Computed values

Compound & Case & Theory & Remark & Result \\
\hline
amorphous In-Ga-Zn-O (In:Ga:Zn = 1:3:2) & 9 O atoms (those within 4 Å of the defect) at an O vacancy (charge +2; the missing O was bonded to 1 In and 2 Ga; nearest metals Ga at 2.4 Å, In at 2.5 Å, Ga at 2.5 Å, Zn at 2.9 Å and Zn at 3.3 Å) & r2SCAN & not checked against measurements; a learned potential made the glass; without the cell's charged background, about 0.2 eV higher per unit of positive charge & mean initial-state O 1s core-level shift (CLS) in binding energy vs. the same atoms without the defect 0.12 eV \\
amorphous Ga₂O₃ & 19 O atoms (those within 4 Å of the defect) at an O vacancy with one H 2.4 Å away (charge -1; as H on metal; the missing O was bonded to 4 Ga; the metals nearest to the vacant site are Ga at 1.2 Å, Ga at 1.5 Å, Ga at 3.2 Å, Ga at 3.4 Å and Ga at 3.4 Å) & r2SCAN & not checked against measurements; a learned potential made the glass; metals trap two of the electrons; without the cell's charged background, about 0.2 eV higher per unit of positive charge & mean initial-state O 1s core-level shift (CLS) in binding energy vs. the same atoms without the defect -0.07 eV \\
amorphous In-Ga-Zn oxide (In:Ga:Zn = 2:3:1) & 11 non-hydroxyl O atoms (those within 4 Å of the defect) at interstitial H (charge +1; as a hydroxyl; nearest metals Ga at 2.6 Å, Zn at 2.6 Å, In at 2.7 Å, In at 2.7 Å and In at 2.7 Å) & r2SCAN & not checked against measurements; a learned potential made the glass; the structure isn't a minimum in HSE06; includes a lasting rearrangement of the glass; without the cell's charged background, about 0.2 eV higher per unit of positive charge & mean initial-state O 1s core-level shift (CLS) in binding energy vs. the same atoms without the defect -0.15 eV \\
amorphous indium zinc oxide with an atomic In:Zn ratio of 1:3 & 81 O atoms, defect-free quenched configuration #6 & r2SCAN & not checked against measurements; a learned potential made the glass & initial-state O 1s BE shift vs. the overall O mean, averaged over the 13 atoms with 2 In and 2 Zn nearest neighbors 0.04 eV; initial-state O 1s BE shift vs. the overall O mean, averaged over the 7 atoms with 3 In and 1 Zn nearest neighbors 0.03 eV; initial-state O 1s BE shift vs. the overall O mean, averaged over the 5 atoms with 1 In and 2 Zn nearest neighbors -0.37 eV; initial-state O 1s BE shift vs. the overall O mean, averaged over the 33 atoms with 1 In and 3 Zn nearest neighbors 0.11 eV; initial-state ΔBE(O 1s), avg. of the 3 atoms bonded to 3 Zn vs. avg. of all O -0.57 eV; initial-state ΔBE(O 1s), avg. of the 16 atoms bonded to 4 Zn vs. avg. of all O -0.06 eV \\
amorphous In-Ga-Zn oxide (In:Ga:Zn = 3:1:2) & 12 non-hydroxyl O atoms (those within 4 Å of the defect) at interstitial H (charge -1; as a hydroxyl; nearest metals Zn at 2.6 Å, In at 2.8 Å, Ga at 2.8 Å, In at 2.8 Å and Zn at 2.9 Å) & r2SCAN & not checked against measurements; a learned potential made the glass; it may ionize in a larger cell; metals trap two of the electrons, and in HSE06 such forms are almost never as stable as charge +1; without the cell's charged background, about 0.2 eV higher per unit of positive charge & mean initial-state O 1s core-level shift (CLS) in binding energy vs. the same atoms without the defect -0.04 eV \\
amorphous In-Ga oxide (In:Ga = 1:2) & 11 non-hydroxyl O atoms (those within 4 Å of the defect) at interstitial H (charge +1; as a hydroxyl; nearest metals In at 2.5 Å, In at 2.5 Å, In at 2.7 Å, Ga at 2.7 Å and Ga at 2.7 Å) & r2SCAN & not checked against measurements; a learned potential made the glass; without the cell's charged background, about 0.2 eV higher per unit of positive charge & mean initial-state O 1s core-level shift (CLS) in binding energy vs. the same atoms without the defect 0.12 eV \\
amorphous indium gallium oxide with an atomic In:Ga ratio of 3:1 & 12 non-hydroxyl O atoms (those within 4 Å of the defect) at interstitial H (charge -1; as a hydroxyl; nearest metals In at 2.5 Å, In at 2.6 Å, In at 2.8 Å, In at 3.0 Å and In at 3.3 Å) & r2SCAN & not checked against measurements; a learned potential made the glass; it may ionize in a larger cell; metals trap two of the electrons, and in HSE06 such forms are almost never as stable as charge +1; without the cell's charged background, about 0.2 eV higher per unit of positive charge & mean initial-state O 1s core-level shift (CLS) in binding energy vs. the same atoms without the defect -0.01 eV \\
amorphous In-Ga-Zn oxide (In:Ga:Zn = 2:1:2) & 15 O atoms (those within 4 Å of the defect) at an O vacancy holding one H (charge -1; as H on metal; the missing O was bonded to 2 In and 1 Ga; nearest metals Ga at 1.6 Å, In at 1.6 Å, In at 2.8 Å, Ga at 3.2 Å and Zn at 3.5 Å) & r2SCAN & not checked against measurements; a learned potential made the glass; it may ionize in a larger cell; metals trap two of the electrons, and in HSE06 such forms are almost never as stable as charge +1; without the cell's charged background, about 0.2 eV higher per unit of positive charge & mean initial-state O 1s core-level shift (CLS) in binding energy vs. the same atoms without the defect 0.06 eV \\
amorphous In-Ga-Zn oxide (In:Ga:Zn = 1:4:1) & 11 O atoms (those within 4 Å of the defect) at an O vacancy (charge 0; the missing O was bonded to 3 Ga and 1 Zn; nearest metals Ga at 1.4 Å, Ga at 1.8 Å, Ga at 2.4 Å, Zn at 2.5 Å and Ga at 3.7 Å) & r2SCAN & not checked against measurements; a learned potential made the glass & mean initial-state O 1s core-level shift (CLS) in binding energy vs. the same atoms without the defect -0.03 eV \\
amorphous indium zinc oxide with an atomic In:Zn ratio of 1:2 & 11 O atoms (those within 4 Å of the defect) at an O vacancy (charge +2; the missing O was bonded to 2 In and 2 Zn; nearest metals Zn at 1.7 Å, In at 2.2 Å, In at 2.3 Å, Zn at 2.9 Å and Zn at 3.2 Å) & r2SCAN & not checked against measurements; a learned potential made the glass; without the cell's charged background, about 0.2 eV higher per unit of positive charge & mean initial-state O 1s core-level shift (CLS) in binding energy vs. the same atoms without the defect 0.05 eV \\
amorphous In-Zn oxide (In:Zn = 5:1) & 12 O atoms (those within 4 Å of the defect) at an O vacancy holding one H (charge +1; as H on metal; the missing O was bonded to 4 In; nearest metals In at 2.0 Å, In at 2.4 Å, In at 2.4 Å, In at 2.9 Å and In at 3.4 Å) & r2SCAN & not checked against measurements; a learned potential made the glass; without the cell's charged background, about 0.2 eV higher per unit of positive charge & mean initial-state O 1s core-level shift (CLS) in binding energy vs. the same atoms without the defect 0.16 eV \\
amorphous indium gallium oxide with an atomic In:Ga ratio of 1:5 & 14 O atoms (those within 4 Å of the defect) at an O vacancy holding one H (charge +1; as H on metal; the missing O was bonded to 1 In and 2 Ga; nearest metals Ga at 1.7 Å, In at 2.1 Å, Ga at 2.3 Å, Ga at 3.2 Å and Ga at 3.4 Å) & r2SCAN & not checked against measurements; a learned potential made the glass; without the cell's charged background, about 0.2 eV higher per unit of positive charge & mean initial-state O 1s core-level shift (CLS) in binding energy vs. the same atoms without the defect 0.22 eV \\
amorphous indium zinc oxide with an atomic In:Zn ratio of 1:1 & 13 non-hydroxyl O atoms (those within 4 Å of the defect) at interstitial H (charge -1; as a hydroxyl; nearest metals In at 2.5 Å, In at 2.7 Å, In at 2.8 Å, In at 2.8 Å and In at 3.1 Å) & r2SCAN & not checked against measurements; a learned potential made the glass; it may ionize in a larger cell; metals trap two of the electrons, and in HSE06 such forms are almost never as stable as charge +1; without the cell's charged background, about 0.2 eV higher per unit of positive charge & mean initial-state O 1s core-level shift (CLS) in binding energy vs. the same atoms without the defect -0.08 eV \\
amorphous gallium zinc oxide with an atomic Ga:Zn ratio of 1:1 & 12 O atoms (those within 4 Å of the defect) at an O vacancy holding one H (charge +1; as H on metal; the missing O was bonded to 1 Ga and 3 Zn; nearest metals Zn at 1.7 Å, Zn at 2.0 Å, Ga at 2.1 Å, Zn at 2.9 Å and Ga at 3.4 Å) & r2SCAN & not checked against measurements; a learned potential made the glass; without the cell's charged background, about 0.2 eV higher per unit of positive charge & mean initial-state O 1s core-level shift (CLS) in binding energy vs. the same atoms without the defect 0.13 eV \\
amorphous In-Ga-Zn-O (In:Ga:Zn = 1:1:2) & 14 non-hydroxyl O atoms (those within 4 Å of the defect) at two interstitial H from a split H2 (charge 0; as one H on metal and a hydroxyl; the metals nearest to either H are Zn at 1.6 Å, Zn at 2.5 Å, In at 2.6 Å, In at 2.6 Å and In at 2.8 Å) & r2SCAN & not checked against measurements; a learned potential made the glass & mean initial-state O 1s core-level shift (CLS) in binding energy vs. the same atoms without the defect -0.03 eV \\
amorphous In-Zn oxide (In:Zn = 2:1) & 9 non-hydroxyl O atoms (those within 4 Å of the defect) at interstitial H (charge -1; as a hydroxyl; nearest metals Zn at 2.4 Å, Zn at 2.7 Å, Zn at 2.7 Å, In at 2.8 Å and In at 2.9 Å) & r2SCAN & not checked against measurements; a learned potential made the glass; it may ionize in a larger cell; metals trap two of the electrons, and in HSE06 such forms are almost never as stable as charge +1; includes a lasting rearrangement of the glass; without the cell's charged background, about 0.2 eV higher per unit of positive charge & mean initial-state O 1s core-level shift (CLS) in binding energy vs. the same atoms without the defect -0.17 eV \\
amorphous In-Zn oxide (In:Zn = 1:5) & 12 O atoms (those within 4 Å of the defect) at an O vacancy (charge 0; the missing O was bonded to 2 In and 2 Zn; nearest metals In at 1.5 Å, Zn at 2.0 Å, In at 2.5 Å, Zn at 2.5 Å and Zn at 3.3 Å) & r2SCAN & not checked against measurements; a learned potential made the glass; includes a lasting rearrangement of the glass & mean initial-state O 1s core-level shift (CLS) in binding energy vs. the same atoms without the defect 0.13 eV \\
amorphous gallium zinc oxide with an atomic Ga:Zn ratio of 2:1 & 12 O atoms (those within 4 Å of the defect) at interstitial H (charge -1; as H on metal; nearest metals Ga at 1.5 Å, Ga at 2.6 Å, Ga at 2.8 Å, Ga at 3.1 Å and Zn at 3.1 Å) & r2SCAN & not checked against measurements; a learned potential made the glass; usually not the lowest form at this charge; includes a lasting rearrangement of the glass; without the cell's charged background, about 0.2 eV higher per unit of positive charge & mean initial-state O 1s core-level shift (CLS) in binding energy vs. the same atoms without the defect -0.11 eV \\
amorphous Ga-Zn oxide (Ga:Zn = 1:2) & 11 non-hydroxyl O atoms (those within 4 Å of the defect) at interstitial H (charge -1; as a hydroxyl; nearest metals Zn at 2.5 Å, Ga at 2.5 Å, Zn at 2.6 Å, Ga at 2.7 Å and Zn at 2.8 Å) & r2SCAN & not checked against measurements; a learned potential made the glass; it may ionize in a larger cell; metals trap two of the electrons, and in HSE06 such forms are almost never as stable as charge +1; without the cell's charged background, about 0.2 eV higher per unit of positive charge & mean initial-state O 1s core-level shift (CLS) in binding energy vs. the same atoms without the defect -0.20 eV \\
amorphous In-Ga-Zn-O (In:Ga:Zn = 4:1:1) & 13 non-hydroxyl O atoms (those within 4 Å of the defect) at interstitial H (charge +1; as a hydroxyl; nearest metals In at 2.5 Å, Zn at 2.5 Å, In at 2.6 Å, In at 2.8 Å and In at 3.0 Å) & r2SCAN & not checked against measurements; a learned potential made the glass; without the cell's charged background, about 0.2 eV higher per unit of positive charge & mean initial-state O 1s core-level shift (CLS) in binding energy vs. the same atoms without the defect 0.10 eV \\
amorphous In-Ga-Zn-O (In:Ga:Zn = 10:1:1) & 12 O atoms (those within 4 Å of the defect) at interstitial H (charge -1; as H on metal; nearest metals In at 1.7 Å, Zn at 2.2 Å, Ga at 3.0 Å, In at 3.1 Å and In at 3.5 Å) & r2SCAN & not checked against measurements; a learned potential made the glass; usually not the lowest form at this charge; includes a lasting rearrangement of the glass; without the cell's charged background, about 0.2 eV higher per unit of positive charge & mean initial-state O 1s core-level shift (CLS) in binding energy vs. the same atoms without the defect 0.00 eV \\
amorphous HfO₂/amorphous InGaZnO₄ heterostructure & model's 2 O atoms bonded to two Hf and one In in the amorphous HfO2 in a stack & PBEsol on HSE06 geometries & atoms' shifts narrowly missed their lab check; one small model of the interface & average initial-state binding-energy shift ΔEB of the O 1s level from its mean in the interior of the amorphous HfO₂ -0.25 eV; lowest initial-state O 1s BE shift with respect to the average line position inside the a-HfO₂ -0.44 eV; max. initial-state O 1s BE shift (vs. mean BE inside the a-HfO₂) -0.06 eV \\
amorphous In-Ga-Zn oxide (In:Ga:Zn = 3:1:1) & 12 O atoms (those within 4 Å of the defect) at an O vacancy holding one H (charge +1; as H on metal; the missing O was bonded to 3 In and 1 Zn; nearest metals In at 2.1 Å, In at 2.2 Å, Zn at 2.6 Å, In at 2.7 Å and Zn at 2.9 Å) & r2SCAN & not checked against measurements; a learned potential made the glass; without the cell's charged background, about 0.2 eV higher per unit of positive charge & mean initial-state O 1s core-level shift (CLS) in binding energy vs. the same atoms without the defect 0.07 eV \\
amorphous In-Ga-Zn oxide (In:Ga:Zn = 2:1:3) & 12 O atoms (those within 4 Å of the defect) at an O vacancy (charge 0; the missing O was bonded to 3 In and 1 Zn; nearest metals In at 1.7 Å, Zn at 1.9 Å, In at 2.5 Å, In at 2.6 Å and In at 3.2 Å) & r2SCAN & not checked against measurements; a learned potential made the glass; includes a lasting rearrangement of the glass & mean initial-state O 1s core-level shift (CLS) in binding energy vs. the same atoms without the defect 0.07 eV \\
amorphous gallium zinc oxide with an atomic Ga:Zn ratio of 1:5 & 12 non-hydroxyl O atoms (those within 4 Å of the defect) at interstitial H (charge -1; as a hydroxyl; nearest metals Zn at 2.4 Å, Zn at 2.6 Å, Zn at 2.7 Å, Zn at 2.7 Å and Zn at 2.7 Å) & r2SCAN & not checked against measurements; a learned potential made the glass; metals trap two of the electrons, and in HSE06 such forms are almost never as stable as charge +1; includes a lasting rearrangement of the glass; without the cell's charged background, about 0.2 eV higher per unit of positive charge & mean initial-state O 1s core-level shift (CLS) in binding energy vs. the same atoms without the defect -0.13 eV \\